First-principles data

r2SCAN+rVV10 gives a single Zr atom adsorbed on clean TaC(100) a dTS(ad–C), shortest, lowest-barrier hop of 2.10 Å, an elevation above the unadsorbed surface's outermost atom at the activated state of the easiest hop of 1.96 Å, a q_Bader(TS), lowest-barrier hop of 0.82 e and a Hirshfeld spin moment (absolute value) of the diffusing adatom at the top of the lowest hopping barrier of 0.00 μ_B.